| compound | symmetry | method | result |
|---|---|---|---|
| Ga2 Ge1 Sb1 | I-42d | r²SCAN+rVV10 | formation energy -0.01 eV per atom |
| Sb3 Se6 Te1 | P21/m | HSE06 hybrid DFT | calculated bandgap energy 0.00 eV |
| Mn1 Pd4 V1 | Pmmm | r2SCAN meta-GGA | largest on-site spin moment (sphere-integrated) 4.08 μB |
| Ac1 Cu1 Pb1 S3 | P21/m | r²SCAN+rVV10 shifted to the HSE06 gap | principal refractive index at 589 nm (axis nearly normal to the ab plane) 2.80; real part of the refractive index for E ∥ b at 589 nm 2.85; principal refractive index at 589 nm (4° from a) 2.87 |